Calculated properties

Task: estimate the HSE06 result for Sr$_{2}$HgGe [Fm-3m].
Answer: calculated lowest direct bandgap 0.431 eV

Task: estimate the vdW-DF2 result for HfTi3Mo2Pt2 [I4mm].
Answer: calculated band gap 0.00 eV

Task: estimate the LDA result for TaNi [P2$_{1}$/m].
Answer: heat of formation -0.20 eV atom⁻¹

Task: estimate the PBEsol+DMFT result for Zr$_{3}$MoAu$_{2}$ [P4/mmm] (lattice parameters set to Zr$_{3}$MoRh$_{2}$ values).
Answer: maximum long-time d-shell magnetic moment in the paramagnetic phase 0.075 μB, largest instantaneous d-shell moment m$_{inst}$ 1.702 μB and quasi-particle mass in units of the bare band mass 1.026

Task: estimate the HSE06 result for MgLaCu$_{2}$ [P6$_{3}$/mmc] (remark: doubtful: it includes the strain energy of another functional's geometry).
Answer: heat of formation -0.19 eV atom⁻¹

Task: estimate the SevenNet-0+D3(BJ) (machine-learned potential) result for BiSSb3SeTe4 [Cm].
Answer: isotropic shear modulus μ (Hill approximation) 10.59 GPa, Young's modulus (Voigt–Reuss–Hill average) 29.09 GPa, highest Gamma-point phonon wavenumber of the calculated cell 205.2 1/cm, formation energy referenced to the Cm phases of Sb$_{4}$SSeTe$_{4}$ and Bi$_{4}$SSeTe$_{4}$ 5.494 meV per atom and Poisson's ratio from the Hill-averaged bulk and shear moduli 0.374

Q: What does r²SCAN give for L12 TiPd3 [Pm-3m] (-1.5% biaxial strain in the (111) plane)?
A: The lowest optical-branch frequency at the BZ center (negative for an imaginary mode) is 137.2 1/cm.

Q: What does r²SCAN give for Mg$_{2}$RuGa$_{3}$ [R-3m]?
A: The N(E) within ~0.2 eV of E$_{F}$ is 0.366 states/eV per atom.